Calculated properties

## RhBr3 (C2/m)
LDA results
lowest zone-centre optic mode frequency (negative when imaginary): 73.14 1/cm

## NiAuIn2 (R3m), with the lattice vectors of NiAuAg2
PBEsol results
lowest zone-centre optic mode frequency (negative when imaginary): 40.59 1/cm

## CuInGeO4 (I-4)
PBEsol results
lowest zone-centre optic mode frequency (negative when imaginary): -39.57 1/cm

## TiZnGe (P-6m2)
optPBE-vdW results
lowest zone-centre optic mode frequency (negative when imaginary): 47.75 1/cm

## Ag2HgGeSe2Te2 (Fmm2)
PBEsol results
lowest zone-centre optic mode frequency (negative when imaginary): 12.46 1/cm
lattice thermal conductivity (κxx + κyy + κzz)/3 at 300 K: 0.455 W/(m·K)
mean phonon thermal conductivity κph at 300 K, excluding phonon-isotope scattering: 0.456 W/(m·K)

## YNi2Ge (R-3m)
SevenNet-l3i5 (machine-learned potential) results
lowest zone-centre optic mode frequency (negative when imaginary): 66.21 1/cm

## GdYIr3Ga (R3m), under an applied pressure of 8 GPa
PET-OMat-S (machine-learned potential) results
lowest zone-centre optic mode frequency (negative when imaginary): 56.46 1/cm

## ZrPt2O6 (P-31m)
PBEsol results
lowest zone-centre optic mode frequency (negative when imaginary): 154.2 1/cm
mean clamped-ion dielectric constant: 8.354
lattice thermal conductivity (κxx + κyy + κzz)/3 at 300 K: 27.23 W/(m·K)
κph(300 K) perpendicular to the c axis: 31.43 W/(m·K)
c-axis lattice thermal conductivity at 300 K: 18.82 W/(m·K)
mean phonon thermal conductivity κph at 300 K, excluding phonon-isotope scattering: 27.81 W/(m·K)

## Zr3SSe5 (P3m1), biaxial ε∥ = -1%, (0001) plane
GFN1-xTB (tight binding) results
remark: doubtful: it relaxed to a cell whose proportions differ from the given one's by over 8%
lowest zone-centre optic mode frequency (negative when imaginary): 18.38 1/cm

## AgPdH3 (P63/mmc), with the lattice vectors of KPdH3
PBEsol results
lowest zone-centre optic mode frequency (negative when imaginary): -449.4 1/cm

## hexagonal CdSe
PBEsol results
lowest zone-centre optic mode frequency (negative when imaginary): 32.97 1/cm

## Cs2GaCl5 (I4mm)
r²SCAN+D4 results
lowest zone-centre optic mode frequency (negative when imaginary): 39.35 1/cm
mean clamped-ion dielectric constant: 2.525
directionally averaged long-wavelength refractive index: 1.589
birefringence n∥ − n⊥ relative to the optic axis: -0.035

## BaZnNiGa (R3m)
MACE-MPA-0 (machine-learned potential) results
lowest zone-centre optic mode frequency (negative when imaginary): 43.93 1/cm

## Sc3MgGa2 (P4/mmm)
PET-OMAD-S (machine-learned potential) results
lowest zone-centre optic mode frequency (negative when imaginary): 102.5 1/cm

## Mg4CuZn (I422)
PET-OMat-S (machine-learned potential) results
lowest zone-centre optic mode frequency (negative when imaginary): 121.4 1/cm

## InAl2GaP2Sb2 (Pm)
HSE06 results
lowest zone-centre optic mode frequency (negative when imaginary): 53.37 1/cm